Simulation summary

We ran r2SCAN+rVV10 on the reaction Mg-O + H2O → Mg-OH + H-O of one molecule with one Mg-O bond in glassy MgAl2O4 (at one 2.27 Å bond picked for a low transition state, with the attacked Mg bonded to 5 O, and the leaving O to 2 Al and 2 Mg at angles of 86°, 89° and 127° to the bond, before the molecule comes) (remark: a learned potential made the glass) and found that its q_Bader(attacked Mg) is 1.70 e and its net Bader charge on the departing O is -1.67 e.